Task: estimate the rev-vdW-DF2 in Quantum ESPRESSO on VASP's geometries result for an antiparallel bilayer of InSe midway between AbbA BaaB and AbbA CbbC stacking (sites lettered from the bottom, anions in capitals) (remark: not checked against measurements; sensitive to the choice of valence shells).
Answer: energy relative to AbbA BaaB stacking 13.78 meV per unit cell

Q: What does r2SCAN+rVV10 give for a bilayer of GaSe-type In2SSe (Se-In-In-S from the bottom) on InSe in AbbA CbbC stacking (sites lettered from the bottom, anions in capitals, strained to a common lattice) (remark: not checked against measurements)?
A: The energy relative to AbbA BaaB stacking is 1.94 meV per unit cell, the interlayer spacing between the facing atomic planes is 3.116 Å, the electrostatic potential step (vacuum above minus below) is -174.8 mV, the interlayer shear mode of rigid layers is 13.0 cm-1, the interlayer breathing mode of rigid layers is 22.5 cm-1 and the electron transfer from the lower layer to the upper is 0.10 ×10¹² cm⁻².